Simulation summary

| Formula | Space group | Method | Result |
|---|---|---|---|
| Cr4InCuTe8 | F-43m | r²SCAN | cutoff MFP giving half of the total lattice thermal conductivity at 300 K by the BTE with the r2SCAN meta-GGA 71.5 nm; four-phonon scattering fraction for heat-carrying modes at 300 K from the Boltzmann transport equation with r2SCAN 7.0 % |
| Ba2GeSe | Cmcm | r²SCAN+rVV10 | cutoff MFP giving half of the total lattice thermal conductivity at 300 K by the BTE with the r2SCAN meta-GGA 27.6 nm; four-phonon scattering fraction for heat-carrying modes at 300 K from the Boltzmann transport equation with r2SCAN 9.1 %; relative increase in κph at T = 300 K with all elements monoisotopic (r²SCAN including dispersion forces) 1.27 % |
| Ge3Te4 | R-3m | r²SCAN+rVV10 | cutoff MFP giving half of the total lattice thermal conductivity at 300 K by the BTE with the r2SCAN meta-GGA 10.7 nm |
| V2FeAg3O8 | C2/c | r²SCAN | cutoff MFP giving half of the total lattice thermal conductivity at 300 K by the BTE with the r2SCAN meta-GGA 1.5 nm; four-phonon scattering fraction for heat-carrying modes at 300 K from the Boltzmann transport equation with r2SCAN 12.7 % |
| CuPtF6 | P-1 | r²SCAN | cutoff MFP giving half of the total lattice thermal conductivity at 300 K by the BTE with the r2SCAN meta-GGA 13.6 nm; four-phonon scattering fraction for heat-carrying modes at 300 K from the Boltzmann transport equation with r2SCAN 8.7 % |
| Sc3RhO | Cmcm | r²SCAN | cutoff MFP giving half of the total lattice thermal conductivity at 300 K by the BTE with the r2SCAN meta-GGA 9.7 nm; four-phonon scattering fraction for heat-carrying modes at 300 K from the Boltzmann transport equation with r2SCAN 6.6 %; r2SCAN gain in phonon thermal conductivity at 300 K with all elements monoisotopic 0.02 % |
| YGd3O6 | R-3 | r²SCAN | cutoff MFP giving half of the total lattice thermal conductivity at 300 K by the BTE with the r2SCAN meta-GGA 111.5 nm; four-phonon scattering fraction for heat-carrying modes at 300 K from the Boltzmann transport equation with r2SCAN 2.6 % |
| BiGa2As | I-42d | r²SCAN+rVV10 | cutoff MFP giving half of the total lattice thermal conductivity at 300 K by the BTE with the r2SCAN meta-GGA 310.2 nm; four-phonon scattering fraction for heat-carrying modes at 300 K from the Boltzmann transport equation with r2SCAN 9.9 % |
| UCrO4 | Pbcn | r²SCAN | cutoff MFP giving half of the total lattice thermal conductivity at 300 K by the BTE with the r2SCAN meta-GGA 63.6 nm; four-phonon scattering fraction for heat-carrying modes at 300 K from the Boltzmann transport equation with r2SCAN 2.4 % |